DFT results

Task: estimate the HSE result for oxygen vacancy near the a-La2O3/a-SiO2 interface (layer: amorphous La2O3, distance from interface 1: 3.1 Å, bonded atoms: 4 La) (remark: one site in one model; the glass itself may hold the carrier; a charge may be bound only by the small cell; this method missed its lab check).
Answer: 0/-1 CTL referenced to the VBM of amorphous La2O3 4.39 eV, E_CBM(a-La2O3) − ε(0/-1) 0.33 eV, 0/-1 CTL referenced to the VBM of amorphous SiO2 6.50 eV and E_CBM(a-SiO2) − ε(0/-1) 0.97 eV